Calculated properties

DFT-PBEsol predicts that tetragonal Ti6Rh8NiPd (space group I4/mmm) has an enthalpy of mixing ΔH_mix from the P4/mmm end members Ti3Rh4Pd and Ti3Rh4Ni of -3.451 meV atom⁻¹.